Calculated properties

We ran PBEsol on CdHgZn2S4 in P3m1, #156 (P3m1 configuration, 20% heteroatomic pairs) and found that its volume is 22 A^3/atom.